DFT results

crystal; symmetry; theory; volume [A^3/atom]
tetragonal manganese diantimonide; I4/mcm; MS-B86bl; 21
cubic TlAgCs2F6; Fm-3m; SevenNet-l3i5+D3(BJ) (machine-learned potential); 20